DFT results

| crystal | symmetry | system | functional | longest Ga bond length in the first coordination shell [Å] | εzz (z normal to the (001) plane) [%] |
|---|---|---|---|---|---|
| GaAlO3 | Cm | +1.6% biaxial strain in the (001) plane | DFT-PBE | 2.133 | -0.816 |